Rh₂CuSi in Fm3̄m, Mn incorporated on the Cu sublattice, 1-in-8 replacement; r²SCAN; energy of substitution: -0.76 eV
CaYNi₂As₂ in P6₃/mmc, Cu incorporated on the Ni sublattice, 1-in-12 replacement; r²SCAN; energy of substitution: 0.13 eV
A15 V₃Pt, Sn incorporated on the Pt sublattice, 1-in-8 replacement; PBEsol; energy of substitution: 1.36 eV
tetragonal Cu₃AsS₄, Fe incorporated on the Cu sublattice (site 1 of 2), 1-in-12 replacement; HSE06 (remark: doubtful: it includes the strain energy of another functional's geometry); energy of substitution: 0.06 eV
TiSn₃S₄Te₄ in Cm, I incorporated on the Te sublattice (site 1 of 3), 1-in-8 replacement; vdW-DF3-opt1 (remark: doubtful: it includes the strain energy of another functional's geometry); energy of substitution: -1.02 eV
Nb₄AlC₂P in P6̄m2, Si incorporated on the Al sublattice, 1-in-4 replacement; r²SCAN; energy of substitution: 0.13 eV
LaRh2P2 in Cmme, Y substituting for La, 1 in 6; HSE06; energy of substitution: 0.22 eV
BaInP in Pnma, Sb substituting for P, 1 in 8; GAM (remark: doubtful: it includes the strain energy of another functional's geometry); energy of substitution: 0.23 eV
ferroelectric LiNbO₃, La incorporated on the Nb sublattice, 1-in-8 replacement; r²SCAN+D3(BJ) (remark: doubtful: it includes the strain energy of another functional's geometry); energy of substitution: 4.57 eV
cotunnite HfO2 in Pnma, Re substituting for Hf, 1 in 8; r²SCAN; energy of substitution: 8.33 eV
Li₈Rh₄AlGa₃ in P4̄3m, Hg incorporated on the Ga sublattice, 1-in-6 replacement; r²SCAN; energy of substitution: 1.03 eV
A15 Ta₃Au, Co incorporated on the Au sublattice, 1-in-8 replacement; AM05 (remark: doubtful: it includes the strain energy of another functional's geometry); energy of substitution: -0.10 eV
L10 AuCu in P4/mmm, Cr incorporated on the Cu sublattice, 1-in-16 replacement; PBEsol; energy of substitution: 0.74 eV
CaSi₂O₅ in P1̄, Ga incorporated on the Si sublattice (site 5 of 5), 1-in-8 replacement; HSE06; energy of substitution: 5.30 eV
Y9In3N2 in P-3m1, Pb substituting for In (site 2 of 2), 1 in 6; r²SCAN+rVV10; energy of substitution: 0.08 eV
In₃Al₂P₃Sb₂ in Cm, Si incorporated on the P sublattice (site 3 of 3), 1-in-9 replacement; HSE06 (remark: doubtful: it includes the strain energy of another functional's geometry); energy of substitution: 1.94 eV
NbTi₃O₈ in Cm, N incorporated on the O sublattice (site 3 of 8), 1-in-24 replacement; r²SCAN; energy of substitution: 2.55 eV
MgSc₄In₃ in Pmma, Zr incorporated on the Sc sublattice (site 2 of 2), 1-in-16 replacement; HSE06; energy of substitution: 0.40 eV
2H-TaSe2 in P63/mmc, Sb substituting for Se, 1 in 16; HSE06+D3(BJ) (remark: doubtful: the cells may differ in a second way, such as a distortion that only some of them made, so their differences needn't come from the stated change); energy of substitution: 2.11 eV
Y₃IrRhPtZn₃ in P3, Co incorporated on the Rh sublattice, 1-in-6 replacement; PBEsol; energy of substitution: 1.25 eV
Pd₃Te₄ in I4₁/amd, Cu incorporated on the Pd sublattice (4-fold site), 1-in-12 replacement; HSE06 (remark: doubtful: it includes the strain energy of another functional's geometry); energy of substitution: 0.73 eV
Ga2Al4N3P3 in P3m1, Sn substituting for Ga (4-fold site), 1 in 8; WC (remark: doubtful: it includes the strain energy of another functional's geometry); energy of substitution: 1.67 eV
Ba₃SrNb₂O₉ in P3̄m1, As incorporated on the O sublattice (6-fold site), 1-in-18 replacement; LDA (remark: doubtful: it includes the strain energy of another functional's geometry); energy of substitution: 6.90 eV
LaRh₂Si₂N in I4/mmm, O incorporated on the N sublattice, 1-in-5 replacement; r²SCAN+rVV10 (remark: doubtful: it includes the strain energy of another functional's geometry); energy of substitution: -1.92 eV
CaSi₃ in I4/mmm, Sc incorporated on the Ca sublattice (17-fold site), 1-in-16 replacement; HSE06 (remark: doubtful: it includes the strain energy of another functional's geometry); energy of substitution: -0.03 eV
Sc₄Al₃N₇ in C2/m, Ge incorporated on the Al sublattice (site 1 of 2), 1-in-9 replacement; SevenNet-0 (machine-learned potential); energy of substitution: 2.55 eV
Ca₂Ir₅B₄ in Fmmm, Ni incorporated on the Ir sublattice (site 3 of 3), 1-in-15 replacement; PBEsol; energy of substitution: 0.56 eV
Ag₂In₂SSe₃ in C2, Cl incorporated on the S sublattice, 1-in-4 replacement; LDA (remark: doubtful: it includes the strain energy of another functional's geometry); energy of substitution: 0.40 eV
Mn2Rh9Ni in P4/mmm, Au substituting for Ni, 1 in 4; PBEsol (remark: doubtful); energy of substitution: 0.57 eV
SrGa₄O₇ in C2/c, Ti incorporated on the Ga sublattice (site 1 of 2), 1-in-8 replacement; SevenNet-l3i5 (machine-learned potential); energy of substitution: -2.22 eV
Hg₂OCl in P1̄, Cd incorporated on the Hg sublattice (2-fold site), 1-in-16 replacement; r²SCAN; energy of substitution: -1.16 eV
Co₄NiCu in R3, Al incorporated on the Co sublattice (next to 6 Co, 3 Cu and 3 Ni), 1-in-16 replacement; HSE06 (remark: doubtful: the cell isn't fully relaxed); energy of substitution: -1.19 eV